Computed values

Calculations on Al₃Ru₂Ti₃ (Pmm2) (-0.8% uniaxial deformation along [100]) with PET-OMat-S (machine-learned potential) yield an average volume per atom of 15.1 Å³ per atom. Calculations on GeS₂Te₂W (P3m1) with SevenNet-0 (machine-learned potential) (remark: doubtful: it includes the strain energy of another functional's geometry) yield an enthalpy of formation of -0.29 eV/atom.